DFT (r2SCAN) run on HfZr3CN3 (Pm-3m), neutral V_N, 32 atoms per supercell finished: density of states within about 0.4 eV of the Fermi energy = 0.302 states/eV per atom